Calculated properties

[PBEsol on rescaled r2SCAN geometries] one nitrogen atom introduced into the amorphous Ru72B28 structure, one cell, lowest-energy site, 5 × Ru at 1.95, 1.99, 1.99, 2.02, 2.15 Å, zero-point energy not included (remark: not checked against measurements; a most stable site has a host atom moved to another place, and a lower one may have been missed; a learned potential made the glass): dissolution energy per atom from gaseous N2 at the most stable site = -0.06 eV
[r2SCAN+rVV10] clean Si(111)-2×2 with adatoms, band of the bend of SiH bonded to four Si (2 modes per cell) at the reacting site after the step Si2H6(g) → Si2H5* + H* (at an adatom and the nearest rest atom (bare Si and bare Si)), in-plane cell area of 1.5 nm² (remark: not checked against measurements; the product may have lower forms): integrated IR absorption intensity per cell, polarised along the surface normal = 0.0 km/mol
[rev-vdW-DF2] α-quartz SiO2(0001) with 9.7 geminal silanols per nm², ordered monolayer of the silanetriol C7H10O3Si (O-H* + R-Si(OH)3 → O-Si(OH)2R* + H2O, R = benzyl) (remark: not checked against measurements; the silanes aren't cross-linked; a small difference, which magnifies errors; at one density or more, includes a rearrangement of the surface): reaction energy per additional molecule as coverage goes from 3.25 to 4.87 nm⁻² (negative if favourable) = -0.6 eV
[rev-vdW-DF2] NiSi(010) surface step CH3CHNCH3(ad) → CH3CNCH3(ad) + H(ad) (Ni/Si-terminated, cell edges b < a < c): transition-state C–H bond length for the bond being broken = 1.79 Å, transition-state imaginary-mode wavenumber with immobile slab atoms, sign dropped = 282 cm^-1, transition-state net Bader charge of the adsorbate = -1.17 e, ZPE difference between transition state and initial state = -0.17 eV
[r2SCAN+rVV10] AlEt3 adsorbed on a free monolayer of WS2, coverage 0.72 per nm², intact: minimum non-bonding separation of adsorbate Al from surface S = 3.02 Å
[DFT (r2SCAN)] manganese substituted for silicon at the (113) twin boundary in C54-structured TiSi2, area per solute 0.72 nm², axis convention a < b < c (remark: not checked against measurements; the fracture surfaces are metastable; may depend strongly on the coverage): solute-induced change in the work of separation per solute atom in the Rice-Wang model, solute staying where cleavage leaves it (negative = embrittling) = 0.27 eV, change in work of separation per area, solute retained at the site exposed by cleavage = 0.06 J/m², surface segregation energy from a substitutional site in bulk TiSi2, solute left at its as-cleaved site (negative if bound) = -1.43 eV
[LAK ΔSCF on r2SCAN geometries] amorphous mixed oxide of indium, gallium and zinc in the atomic proportions 4:2:3, In atom (with a share of the trapped electrons; neighbours O at 2.21, 2.25, 2.25 and 2.35 Å; nearest metal In at 2.86 Å; 1.75 Å from the defect) at an O vacancy (charge 0; the missing O was bonded to 2 In and 1 Zn; nearest metals In at 1.8 Å, Zn at 2.0 Å, In at 2.1 Å, In at 3.5 Å and Ga at 3.5 Å) (remark: not checked against measurements; a learned potential made the glass): ΔBE(In 3d) relative to the In mean in the defect-free film = -0.16 eV
[r2SCAN+rVV10//rev-vdW-DF2] reaction HI* + O* → OH* + I* on Al-terminated D023-ZrAl3(110) (remark: not checked against measurements): energy of reaction with all species adsorbed separately = -1.60 eV
[r2SCAN+rVV10] RuCp2 adsorbed on Ge(100)-(2×1), with one SH and one H on each dimer, and every SH on the same side of the row, molecular adsorption, coverage 0.78 nm⁻²: minimum non-bonding separation of adsorbate Ru from surface H = 2.86 Å, largest change in Ru-C bond length on adsorption = 0.014 Å
[rev-vdW-DF2//r2SCAN+rVV10] clean GaSb(110), reaction Al(CH3)3(g) → Al(CH3)2* + CH3* (dissociative adsorption; Al(CH3)2 goes to the Sb atom and CH3 to the Ga atom) at two bonded surface atoms (bare Ga and bare Sb), 1.58 nm² cell (remark: r2SCAN+rVV10 missed its lab check on barriers): activation energy with respect to the adsorbed reactant = 0.15 eV, ETS relative to separated reactants = -0.42 eV, backward reaction barrier = 0.41 eV, overall energy barrier (largest rise from any state to a later one) = 0.15 eV
[transition-state theory with Eckart tunneling on CCSD(T)//ωB97X-D3(BJ)] gas-phase conversion of Si(CH3)(NH2)3 to Si(NH2)4 via protonolysis by NH3 with release of CH4 (remark: the same calculation in ωB97M-V missed its lab check on rates): log10(k∞/cm³ molecule⁻¹ s⁻¹) at 100 °C = -40.1, log10(k∞/cm³ molecule⁻¹ s⁻¹) at 200 °C = -34.7, log10(k∞/cm³ molecule⁻¹ s⁻¹) at 300 °C = -31.1, log10(k∞/cm³ molecule⁻¹ s⁻¹) at 400 °C = -28.5
[hybrid DFT (HSE06)] C-type Sc2O3, Ta interstitial, chemical potentials referenced to the elemental phases (remark: a lower state may be missing; an unsure finite-size correction; a hybrid suits this metal reservoir poorly; not checked against measurements): defect formation energy ΔHD,q (q = +5, EF = EV) = -11.45 eV